DFT results

1. Se3Sn2 in P-3m1, two-dimensional crystal, N = 2 layers: r2SCAN+rVV10 WF 5.0 eV
2. (1 1 0) Ag5Ga4 surface in I4/mmm, film thickness 14.0 Å: HSE06 hybrid DFT (remark: doubtful: it includes the strain energy of another functional's geometry) surface energy per unit area 0.5 J m-2
3. (0 1 0) Mo2Ta3W2 surface in P-1, film thickness 17.9 Å: HSE06 hybrid DFT theoretical band gap 0.0 eV
4. NbS2 in P-6m2: v2-sregTM density of electronic states g(E) within roughly 0.4 eV on either side of the Fermi level 0.716 states/eV per atom
5. (1 0 0) LaP2Rh2 surface in P4/nmm, film thickness 6.2 Å: HSE06 hybrid DFT WF 3.7 eV
6. AuPt3 in Pmmm, neutral Au-on-Pt antisite (Au_{Pt}) (next to 2 Au and 10 Pt), 32-atom simulation cell, Pt-rich chemical potentials: HSE06 hybrid DFT (remark: doubtful: it includes the strain energy of another functional's geometry) formation energy E_f -0.1 eV
7. CoPd2 in Immm: r2SCAN meta-GGA net spin moment 0.9 μB/atom
8. AlCo2Cu2 in I4/mmm: r2SCAN meta-GGA (remark: doubtful: it relaxed to a cell whose proportions differ from the given one's by over 8%) B0 159 GPa
9. VCo3 in Pm-3m, Bi substituting for V, 1 in 8: r2SCAN meta-GGA unit cell dimension a 3.511 angstrom, ⟨d⟩ from the doped site to its 12 NNs 2.585 angstrom, per-atom volume change ΔV/V0 3.019 %
10. (1 0 0) BaCuSn surface in P4/nmm, film thickness 4.7 Å: DFT (PBEsol) (remark: doubtful) density of electronic states g(E) within roughly 0.2 eV on either side of the Fermi level 0.655 states/eV per atom
11. HfPtSi in Pnma, Mn atom occupying a Si lattice site (Mn_{Si}), 1 out of 8: AM05 (remark: doubtful: the moment doesn't fit the electron count, so bands are partly filled on this k-mesh) net spin magnetic moment per cell 3.149 Bohr magnetons, largest local spin magnetic moment μ_spin 3.061 Bohr magnetons
12. davemaoite (CaO3Si) in Pm-3m, Hf atom occupying a Ca lattice site (Hf_{Ca}), 1 out of 8: r2SCAN meta-GGA net spin magnetic moment per cell 1.926 Bohr magnetons, largest local spin magnetic moment μ_spin 1.071 Bohr magnetons